compound  case  method  remark  mean cation Bader charge in cation layer 7 (counted from the face with the higher vacuum level) [e]  mean cation Bader charge in cation layer 8 (counted from the face with the higher vacuum level) [e]
a free-standing (110) film of 8 cation layers cut from polar orthorhombic (Pca21) HfO2  polar axis c, with 1 × (O added as a peroxide) on each face per 36 Å² cell  r²SCAN+rVV10  not checked against measurements  2.65  2.60